{"compound": "aluminum arsenide (AlAs)", "system": "Niᵢ diffusion, neutral charge state", "method": "r2SCAN", "migration barrier (in all three dimensions) [eV]": 0.56}
{"compound": "alumina (Al₂O₃)", "system": "Al-vacancy-assisted migration of Al-site Ge, θ-phase, 2- charge state", "method": "HSE06", "remark": "this method missed its lab check", "migration barrier (along [0 1 0]) [eV]": 3.16}
{"compound": "monoclinic HZO (HfZrO₄)", "space_group": "Pc", "system": "Crᵢ diffusion, ordered ferroelectric, neutral charge state, unpaired electrons: 2", "method": "HSE06", "remark": "If the spin changes on the way, to 4 unpaired electrons, the barrier in r2SCAN could be as low as 1.94 eV; If the spin changes on the way, to 4 unpaired electrons, the barrier in HSE06 could be as low as 1.79 eV", "migration barrier (along [1 0 0]) [eV]": 2.25}
{"compound": "CdTe", "system": "Mn migration by the interstitial mechanism, zinc-blende, charge +2, unpaired electrons: 5", "method": "HSE06", "remark": "The lowest form's or the saddle's largest moves, in the smaller cell and then in HSE06, add up to over 0.8 Å, so HSE06's value is less sure; this method missed its lab check", "migration barrier (in all three dimensions) [eV]": 0.56}